First-principles data

- LaPt4Ga6 (space group P-6m2): DFT (r2SCAN) G-modulus 43.1 GPa, Young's modulus of elasticity 117 GPa, Poisson's ratio 0.36, density ρ 11.7 g cm⁻³, bulk modulus B 143 GPa, universal elastic anisotropy index 0.13
- Na2HgO2 (space group I4/mmm): DFT (r2SCAN) ∂Eg/∂p -52.5 meV/GPa, computed band gap volume deformation potential 2.49 eV, computed logarithmic volume derivative of the minimum direct bandgap 2.26 eV, bulk modulus B 47.4 GPa
- Ba2Au2Bi3 (space group C2/m): r2SCAN+rVV10 mean Bader basin volume V_Bader of Ba 27.7 Å^3, mean Bader basin volume V_Bader of Au 29.5 Å^3, mean Bader basin volume V_Bader of Bi 33.1 Å^3
- Cu2SiS3 (space group Imm2): DFT (r2SCAN) electron effective mass m* 0.44 m0
- Cs4PaO5 (space group P-1): DFT (r2SCAN) per-atom electron population of the occupied O(2p) states 4.9, DOS-weighted average of E − E_VBM over occupied O 2p states -1.37 eV
- Sr4CuZnW2O12 (space group P4/m): r2SCAN+U mean local plus induced spin moment per Cu atom 1 μB
- CeScO3 (space group Pnma): hybrid DFT (HSE06) computed minimum direct band gap 3.63 eV [lab value: band gap 2.91 eV]
- SrCu2In2 (space group C2/m): DFT (r2SCAN) G-modulus 23.2 GPa, Young's modulus of elasticity 60.5 GPa, Poisson's ratio 0.31, density ρ 6.53 g cm⁻³, bulk modulus B 50.6 GPa, universal elastic anisotropy index 0.94
- AgCu2AsS4 (space group I-42m): DFT (r2SCAN) electron effective mass m* 0.17 m0
- Li3PuCl7 (space group Cm): r2SCAN+rVV10 ΔHf -2.1 eV/atom
- Mn8Ru (space group I4/mmm): DFT (r2SCAN) plasma energy 2.46 eV, rms band velocity at the Fermi level 2.41 ×10⁵ m/s, product of electrical resistivity ρ and carrier mean free path λ 22.6 ×10⁻¹⁶ Ω m², lowest plasma frequency ωp 1.70 eV, maximum plasma frequency 3.53 eV, ρ × λ (best axis) 12.0 ×10⁻¹⁶ Ω m²
- MoFe2Ni9 (space group P4/mmm): DFT (r2SCAN) G-modulus 101 GPa, Young's modulus of elasticity 264 GPa, Poisson's ratio 0.30, density ρ 9.17 g cm⁻³, bulk modulus B 224 GPa, universal elastic anisotropy index 0.62